Computed values

DFT-r2SCAN predicts that an O atom (bonded to 1 In and 2 Ga; 1.86 Å from the defect) at interstitial H (charge +1; as a hydroxyl; nearest metals Ga at 2.4 Å, Ga at 2.6 Å, In at 2.7 Å, In at 2.8 Å and In at 2.8 Å) in amorphous InGaZnO4 (remark: not checked against measurements; a learned potential made the glass; without the cell's charged background, about 0.2 eV higher per unit of positive charge; with the core hole its sign may differ) has an initial-state O 1s binding energy relative to the average for oxygen in the defect-free film of 0.36 eV and an initial-state contribution to the O 1s binding energy shift, referenced to the same atom with no defect present of 0.33 eV.
DFT-HSE06 gives orthorhombic Y5Pd2In4 (space group Pbam, #55) (r2SCAN structure, axes c < a < b) a specific Sharvin conductance, (001) plane of 0.402 ×10¹⁵ S/m², a specific Sharvin conductance, (100) plane of 0.263 ×10¹⁵ S/m², a specific Sharvin conductance, (010) plane of 0.188 ×10¹⁵ S/m², a specific Sharvin conductance, (110) plane of 0.255 ×10¹⁵ S/m², a specific Sharvin conductance, (101) plane of 0.405 ×10¹⁵ S/m² and a specific Sharvin conductance, (011) plane of 0.400 ×10¹⁵ S/m².
DFT-HSE06 gives the B(Al) defect in sapphire (Al2O3) (remark: a charge may not be stable; the carriers may be the host's own; a further charge may be stable) a highest stable charge q of 3 e.
r²SCAN+rVV10 predicts that one Ga atom on free-standing monolayer 1H-WS2 with a vacancy of one W and three of its S neighbours (cut from the upper face) (where it lands from above) (remark: this method missed its lab check) has a height above the mid-plane of the sheet of 2.58 angstrom.
r²SCAN on r²SCAN+rVV10 geometries predicts that one Cl2 molecule in densified SiO2 glass (at one cell's lowest site, centred 2.75 Å from the nearest atom of the undisturbed glass, closest contact Cl to O 2.80 Å) (remark: not checked against measurements; the glass is a bond-switching model; for the intact gas, which may also react with the glass) has an E(host + dissolved gas) − E(host) − E(free gas) of 0.40 eV.
RPBE + harmonic transition-state theory on rescaled rev-vdW-DF2 geometries and vibrations predicts that inward diffusion of H at the stepped Mo(321) surface (the most weakly bound atom of an adsorbed layer of 14.4 H atoms/nm² (8 per cell), with the others left on the surface, from its most stable site on the surface to that up to 2.15 Å deep, no tunneling) (remark: not checked against measurements) has a log₁₀ k (T = 200 °C, k in s⁻¹) of 3.6, a log₁₀ k (T = 300 °C, k in s⁻¹) of 5.3 and a log₁₀ k (T = 400 °C, k in s⁻¹) of 6.5.
DFT-r2SCAN gives an O atom (bonded to 2 Ga and 1 Zn; to 1 Ga and 2 Zn without the defect; 3.24 Å from the defect) at an O vacancy (charge +2; the missing O was bonded to 2 In and 2 Zn; nearest metals Zn at 2.0 Å, In at 2.4 Å, In at 2.4 Å, Zn at 3.0 Å and Ga at 3.4 Å) in In-Ga-Zn oxide (amorphous, 1:1:2 metal atomic ratio) (remark: such values missed their lab check; a learned potential made the glass; includes a lasting rearrangement of the glass) a nuclear quadrupole coupling constant C_Q of ¹⁷O of 4.51 MHz and a ηQ of 0.68.
r²SCAN+rVV10 predicts that polar orthorhombic (Pca21) Hf0.5Zr0.5O2 with Al on 6.25% of the cation sites and compensating vacancies on 1.56% of the O sites (clamped to the polar phase's (111) plane at +3% biaxial strain, in its own lowest orientation, one quasi-random Hf15Zr15Al2O63 cell) (remark: the best-oriented polar phase is strongly distorted) has a CN_eff(O) of 3.2 and a mean bond length around O of 2.118 angstrom.
DD-PBE0 on r²SCAN geometries predicts that an extra La atom in fluorosilicate glass (SiOF) with 7% F (charge +1, mean over cells) (remark: not checked against measurements; the glass is a bond-switching model; a lower path may be missing) has an effective migration barrier over 10 Å, measured from the lowest site of 2.46 eV.
DFT-r2SCAN predicts that an In atom (bonded to 5 O; 3.26 Å from the defect) at interstitial H (charge +1; as a hydroxyl; nearest metals Zn at 2.4 Å, Zn at 2.4 Å, Zn at 2.5 Å, Zn at 2.9 Å and Zn at 2.9 Å) in amorphous In-Zn oxide (In:Zn = 1:3) (remark: not checked against measurements; a learned potential made the glass; without the cell's charged background, about 0.2 eV higher per unit of positive charge; with the core hole its sign may differ) has an initial-state In 1s binding energy relative to the average for indium in the defect-free film of 0.25 eV and an initial-state contribution to the In 1s binding energy shift, referenced to the same atom with no defect present of 0.08 eV.
DFT-HSE06 gives an O vacancy with extra NH, near the a-Al2O3/a-InGaZnO4 interface (0.2 Å into the amorphous InGaZnO4 from interface 1) (remark: one site in one model; a lower structure may be missing; the passivant doesn't stay bonded at the defect; includes a wider rearrangement of the stack; not checked against measurements) a NH binding energy referenced to the free radical (EF at the valence band edge EV of amorphous InGaZnO4, positive if favorable) of 5.79 eV and a binding energy relative to an isolated NH radical (positive if bound) with the Fermi level at midgap of amorphous InGaZnO4 of 3.17 eV.
r²SCAN+rVV10 gives the (101) surface of tetragonal (P42/nmc) Hf0.5Zr0.5O2 (indexed on the primitive cell, with water at a chemical potential of -1.5 eV from a free molecule's energy at 0 K, lowest termination found) (remark: this method missed its lab check) a surface energy of 1.40 J/m².
r²SCAN-D4//ωB97X-D3(BJ) gives the gas-phase oxidative addition WCp2 + H2 → WH2Cp2 (remark: the same calculation in ωB97M-V missed its lab check on activation energies; strong spin-orbit coupling is left out) an enthalpic barrier at 298 K from infinitely separated reactants along the triplet reaction path of 60.7 kJ/mol.
DFT-r2SCAN predicts that B on C's site in C (space group Fd-3m) (in its lowest form at each charge) has an elastic dipole P at charge -1, Fermi level at the valence band maximum, with Pij = P δij (positive for expansion of the host) of 5.0 eV.
harmonic transition-state theory on RPBE//rev-vdW-DF2 gives CH4_ads → CH3_ads + H_ads on silicon-terminated NiSi2(111) a log10 of the forward rate coefficient in s⁻¹ at 200 °C of -8.0, a log10 of the forward rate coefficient in s⁻¹ at 300 °C of -4.8, a log10 of the forward rate coefficient in s⁻¹ at 400 °C of -2.6, a log10 kb (s⁻¹ per site, unit coverages) at 300 °C of -4.0 and a log10 of the fraction of gas-phase collisions with the surface that lead to reaction at 300 °C of -17.7.
r²SCAN-D4//ωB97X-D3(BJ) predicts that the gas-phase dissociative electron attachment e⁻ + SiMe(SH) → Si(SH) + CH3⁻ (remark: not checked against measurements) has a 0 K thermochemical threshold energy of 2.95 eV.